Calculated properties

formula; space group; case; method; remark; result
rhombohedral NiTi3S6; #148; uniaxially strained by +3% along [1-100], zero transverse strain; GFN1-xTB (tight binding); doubtful: it relaxed to a cell whose proportions differ from the given one's by over 8%; "DOS within ~0.2 eV of EF 2.210 states/eV per atom; energy difference ΔE with respect to the unstrained lattice 6.297 meV per atom; σ_uniaxial (tensile > 0) 3.275 GPa"
rhombohedral Ga4Ir2Mn; #166; -; PBEsol; -; "transverse wave speed cT in a polycrystalline solid 2.177 km s⁻¹; θD from the mean sound velocity 296.7 K"